Computed values

| crystal | space group | system | method | energy relative to the unstrained cell [meV/atom] | uniaxial stress, positive in tension [GPa] |
|---|---|---|---|---|---|
| Nb$_3$TeI$_7$ | P3m1 | +1.6% uniaxial strain along [11-20] | rev-vdW-DF2 | 1.779 | 1.161 |